Crystal & Theory & Remark & Result \\
\hline
gas-phase reaction AlCl2(OMe) → AlHCl2 + HCHO & ωB97M-V//PBE0-D3(BJ) & not checked against measurements; the saddle lies below the separated products & enthalpy of activation at 298 K (one step) 180.5 kJ/mol; G_TS − G_reactants at 298 K and 1 bar, single step 183 kJ/mol; G_TS − G_reactants at 500 K and 1 bar, single step 184 kJ/mol; G_TS − G_reactants at 700 K and 1 bar, single step 185 kJ/mol \\
gas-phase reaction SiCl3OC(CH3)(CHC(CH3)(O)) → CH3C(O)CHCCH2 + SiCl3OH & PBE0-D3(BJ) & the same calculation in ωB97M-V missed its lab check on main-group barriers & activation enthalpy at 298 K (one step) 312.7 kJ/mol; ΔS‡(298 K, 1 bar), single step 36 J/(mol K) \\